Calculations on the c-type threading dislocation in indium nitride (InN) (P6_3mc) ([0001] Burgers vector, [0001] line, energetically preferred core among those found, dipole supercell, dipole separation 20 Å) with r2SCAN (remark: not checked against measurements) yield a minimum relative change in atomic Voronoi volume at the dislocation core, relative to bulk of -12.6 % and a maximum change in atomic Voronoi volume relative to bulk at the dislocation core of 15.0 %.
Calculations on the Au_Ni–V_Ni complex in MnP-type nickel monosilicide (in the lowest-energy configuration along its migration path) with PBEsol (remark: a rival form or path lies close; not checked against measurements) yield a defect relaxation volume of 5.8 Å3.
With HSE06 + Boltzmann transport with a constant relaxation time, we obtain for Lu3Os (Pnma) (r²SCAN geometry, c < a < b setting) (remark: the same calculation in r2SCAN missed its lab check on Hall coefficients for a constant mean free path) a weak-field ordinary Hall coefficient at 295 K with the magnetic field along the a axis of -3.62 ×10⁻¹⁰ m³/C, a weak-field ordinary Hall coefficient at 295 K with the magnetic field along the b axis of -12.1 ×10⁻¹⁰ m³/C, a low-field ordinary Hall coefficient R_H at 295 K for B ∥ c of -5.73 ×10⁻¹⁰ m³/C and a 295 K ordinary Hall coeff. (low field, avg. over directions, − for electrons, + for holes) of -7.16 ×10⁻¹⁰ m³/C.
With B2GP-PLYP-D3(BJ)//ωB97X-D3(BJ), we obtain for the gas-phase dissociative ionization e⁻ + SnMe3(dmae) → SnMe2(dmae) + CH3⁺ + 2 e⁻ (dmae: 2-dimethylaminoethoxo) (remark: not checked against measurements) a thermochemical onset at 0 K of 12.50 eV.
Calculations on the reaction H* + H* → H2(g) (recombinative desorption) at neighbouring atoms of two dimers in one row (Si-H and Si-H) on H-terminated Si(001)-(2×1) with a subsurface C neighbour (one atom, just below the reaction site) (2.36 nm² surface cell) with HSE06-D3(BJ)//r2SCAN+rVV10 (remark: not checked against measurements) yield an energy of reaction to the separated products of 2.42 eV, a ΔE(ads. products), pre-desorption reaction energy of 2.33 eV and a desorption energy of the gaseous product of 0.08 eV.
Calculations on the ligand substitution [Ca(H2O)8]²⁺ + HPO4²⁻ ⇄ [Ca(HPO4)(H2O)7]⁰ + H2O in aqueous medium (ligand, in any protonation state: phosphate) with ωB97M-V/SMD//B3LYP-D4 with 12 explicit outer waters (remark: this method missed its lab check; the method's mean absolute error on like measurements is 1.8 log units) yield a base-10 logarithm of the binding constant K at 25 °C of 5.2 and a standard Gibbs free energy of reaction at 25 °C of -29.5 kJ mol⁻¹.
With r2SCAN-D4//rev-vdW-DF2, we obtain for solid W(C16H20)H2 (C16H20 has SMILES CC(C)(c1ccc[cH-]1)C(C)(C)c1ccc[cH-]1) (hypothetical molecular crystal, C2/c, primitive cell containing 4 f.u., structure prototype: the Mo analog) (remark: the same calculation in rev-vdW-DF2 missed its lab check on differences between like compounds) a sublimation energy excluding zero-point and thermal contributions of 112.0 kJ mol⁻¹, a Δ_subH at 298 K (approximated by static Δ_subE − 2RT) of 107.0 kJ mol⁻¹ and a static sublimation energy (D4 dispersion term only) of 70.1 kJ mol⁻¹.
With RPBE//rev-vdW-DF2, we obtain for atomic Br adlayer on Si-terminated Mo3Si(110) (surface cell area 1.35 nm²) (remark: not checked against measurements; the surface itself rearranges) an average formation energy per adsorbate at a coverage of 10.3 nm⁻², relative to gas-phase Br2 of -0.67 eV.